According to DFT (r2SCAN), η2-AlCu (space group C2/m, monoclinic) has a unit-cell parameter a of 11.96 Å, a b lattice parameter of 4.066 Å, a c-axis length of 6.854 Å and a β (conventional cell) of 124.9 deg. At the DFT (PBEsol) level, Hf substituting for V in Na3VO4 (space group I-42m) (under +2.4% of biaxial strain in the (001) plane, 1 in 4) shows a unit-cell parameter a of 5.119 Å, a c-axis length of 9.427 Å, an average distance from the impurity site to the 4 nearest atoms of 1.945 Å and a change in average atomic volume of 2.844 %.